{"formula": "Se solute occupying a host-atom site in the Σ5 (210)/[001] symmetric tilt GB of fcc Cu", "case": "1 Se per 0.14 nm² of GB, tension ⊥ GB, 0 K, fixed lateral cell, 30-site bicrystal, min. lateral size 3.6 Å, GB–GB distance 12 Å", "xc": "RPBE", "remark": "not checked against measurements", "last normal stress before it first gives way [GPa]": 2.9}
{"formula": "Pb-substituted Σ7 (321)[-111] symmetric tilt GB of fcc Au", "case": "1 Pb per 0.32 nm² of GB, tension ⊥ GB, 0 K, fixed lateral cell, 44-site bicrystal, min. lateral size 5.1 Å, GB–GB distance 12 Å", "xc": "DFT-PBEsol", "remark": "not checked against measurements", "last normal stress before it first gives way [GPa]": 9.3}